monoclinic Ca5PuTe6 (C2/m, No. 12) by r2SCAN+rVV10 => plasma frequency 1.10 eV, root-mean-square Fermi velocity 1.81 ×10⁵ m/s, ρ0λ product 105 ×10⁻¹⁶ Ω m², smallest principal plasma frequency 1.04 eV, ħω_p (max) 1.16 eV, ρλ along the most favorable axis 86.9 ×10⁻¹⁶ Ω m²
orthorhombic Ti2Zn (Cmcm, No. 63) by r²SCAN => plasma frequency 2.08 eV, root-mean-square Fermi velocity 1.96 ×10⁵ m/s, ρ0λ product 25.0 ×10⁻¹⁶ Ω m², smallest principal plasma frequency 1.45 eV, ħω_p (max) 2.42 eV, ρλ along the most favorable axis 17.2 ×10⁻¹⁶ Ω m²
BaPdAuGa2 (P4/nmm) by r²SCAN => plasma frequency 4.40 eV, root-mean-square Fermi velocity 6.14 ×10⁵ m/s, ρ0λ product 16.2 ×10⁻¹⁶ Ω m², smallest principal plasma frequency 2.80 eV, ħω_p (max) 5.01 eV, ρλ along the most favorable axis 12.5 ×10⁻¹⁶ Ω m²
monoclinic Sr3Cu2Au4 (C2/m, No. 12) by r²SCAN => plasma frequency 4.95 eV, root-mean-square Fermi velocity 8.38 ×10⁵ m/s, ρ0λ product 17.4 ×10⁻¹⁶ Ω m², smallest principal plasma frequency 3.78 eV, ħω_p (max) 5.54 eV, ρλ along the most favorable axis 14.2 ×10⁻¹⁶ Ω m²